First-principles data

[r2SCAN+rVV10] GaN(10-10) surface with one OH on every surface Ga atom and one H on every surface N atom, etch step *Ga + *OH + HF(g) + NH3(g) → *Ga-F + H2O(g) + NH3(g) (HF turning OH into H2O, with NH3 as the proton's relay), periodic slab with a lateral area of 0.99 nm² (remark: the saddle covers only a later part of the step): Ga-F distance at the transition state (a bond that the reaction forms) = 2.32 Å, N-H distance at the transition state (a bond that the reaction forms) = 1.14 Å, O-H distance at the transition state (a bond that the reaction forms) = 2.11 Å, F-H distance at the transition state (a bond that the reaction breaks) = 1.30 Å, N-H distance at the transition state (a bond that the reaction breaks) = 1.03 Å, O-Ga distance at the transition state (a bond that the reaction breaks) = 1.84 Å